First-principles data

Q: What does DFT-r2SCAN give for Lu3Os [Pnma] (r2SCAN structure, axes c < a < b)?
A: The areal ballistic conductance for transport normal to the (001) plane is 0.222 ×10¹⁵ S/m², the areal ballistic conductance for transport normal to the (100) plane is 0.205 ×10¹⁵ S/m², the areal ballistic conductance for transport normal to the (010) plane is 0.250 ×10¹⁵ S/m², the areal ballistic conductance for transport normal to the (110) plane is 0.222 ×10¹⁵ S/m², the areal ballistic conductance for transport normal to the (101) plane is 0.218 ×10¹⁵ S/m² and the areal ballistic conductance for transport normal to the (011) plane is 0.225 ×10¹⁵ S/m².